When one impact of a neutral 25 eV Xe atom on fluorinated (-111) surface of monoclinic HfO2 with 18.3 fluorine atoms per square nanometer (perpendicular incidence, target point 0.1 Å from the highest Hf, line 0.54 Å from F lying 1.8 Å above the top and 0.10 Å from Hf lying at the top, substrate at 0 K) is calculated with r2SCAN molecular dynamics (remark: one trajectory, not a mean), the greatest depth of the Xe (below the host's highest atom, negative above it) is -1.66 Å, the closest approach of the projectile to any F atom is 1.96 Å, the closest approach of the projectile to any Hf atom is 2.18 Å and the closest approach of the projectile to any O atom is 2.53 Å. We ran DFT (LDA) on an α-In2Se3-type monolayer of GaInTe3 (Te-Ga-Te-In-Te from the bottom) (the polar form is the one with its fourfold metal below, in a form that is polar, but stacked as AbBaC, on the polar form's lattice) (remark: not checked against measurements; the gap closes away from the polar form, so it's sensitive to the k-mesh) and found that its energy relative to the polar form is 17.03 meV per 5-atom cell.